Computed values

a-HfO₂ with a surface OH coverage of 6.7 per nm², H2O adsorbed on a full inhibitor layer of trimethoxy(phenyl)silane (bound by SiPh(OMe)3 + H* → SiC8H11O2* + CH4O; 2.5 per nm²), cell footprint 1.19 nm², gas pressure set to 10 Pa | transition-state theory on ωB97M-V//r2SCAN+rVV10 (remark: r2SCAN+rVV10 missed its lab check on layers' densities and losses; one patch of a glass that a learned potential made) | log10(θ) at adsorption-desorption equilibrium for the intact molecule, 250 °C, reactions ignored -5.0
clean W(110), reaction Hf(NMe2)4 → Hf(NMe2)3* + NMe2* (Hf(NMe2)4 = tetrakis(dimethylamido)hafnium) at a full inhibitor layer of (dimethylamino)dimethyl(octyl)silane (bound by SiMe2(nOct)(NMe2) → SiC11H26N* + CH3*; 1.3 per nm²), 1.48 nm² supercell | r2SCAN+rVV10 (remark: not checked against measurements; a product has no bond to the surface, and might desorb; includes a rearrangement of the surface; the inhibitors move aside, over an unknown barrier) | reaction energy before product desorption, relative to the separated reactants -0.05 eV
pristine TiN(100), reaction [C6H6N]* + Si2Cl6 → Cl* + [C6H6N]Si(SiCl3)Cl2 at a full inhibitor layer of aniline (bound by aniline → C6H6N* + ½ H2; 4.5 per nm²), cell footprint 1.78 nm², gas pressure set to 10 Pa | transition-state theory on optB88-vdW//r2SCAN+rVV10 (remark: not checked against measurements; its electronic state is in doubt; other bonds change too; with estimated vibrations) | log10 of the desorption rate constant of the gaseous product in s⁻¹ at 400 °C 10.8
dried a-SiO₂ with strained, exposed Si sites and 1.4 free OH/nm², reaction O-H* + HfCl4 → O-HfCl3* + HCl at a full inhibitor layer of (dimethylamino)trimethylsilane (bound by SiMe3(NMe2) → SiC3H9* + C2H6N*; 0.7 per nm²), cell footprint 1.45 nm², gas pressure set to 10 Pa | transition-state theory on r2SCAN+rVV10 (remark: not checked against measurements; one patch of a glass that a learned potential made; the slab has a lower form; with estimated vibrations) | Arrhenius activation energy of the reaction from the adsorbed state at 250 °C 0.58 eV | log10 of the prefactor of the reaction from the adsorbed state in s⁻¹ at 250 °C 13.8 | log10 of the rate constant from the adsorbed state in s⁻¹ at 250 °C 8.2 | log10 kr (reverse reaction, kr in s⁻¹) at 250 °C 10.0 | log10 of the reactive sticking probability at 250 °C -1.2
O-precovered Ru(0001) (θ = 0.25 ML, hcp hollows, 2×2 structure), reaction Ru(tmm)(CO)3 → Ru(tmm)(CO)2* + CO* (Ru(tmm)(CO)3 = tricarbonyl(trimethylenemethane)ruthenium) at a full inhibitor layer of (dimethylamino)trimethylsilane (bound by SiMe3(NMe2) → SiC3H9* + C2H6N*; 1.1 per nm²), 1.76 nm² supercell | r2SCAN+rVV10 (remark: not checked against measurements; the inhibitors move aside, over an unknown barrier) | reaction energy before product desorption, relative to the separated reactants -2.25 eV
clean Cu(111), trichloro(cyclopentadienyl)hafnium adsorbed on a full inhibitor layer of acetic acid (bound by AcOH → C2H3O2* + ½ H2; 6.7 per nm²), less one molecule per cell,, 1.48 nm² supercell | transition-state theory on optB88-vdW//r2SCAN+rVV10 (remark: not checked against measurements; the adsorbed precursor has a lower state, perhaps behind a barrier; with estimated vibrations) | log10 of the rate coefficient for molecular desorption in s⁻¹ at 150 °C 11.6 | log10 of the rate coefficient for molecular desorption in s⁻¹ at 250 °C 12.8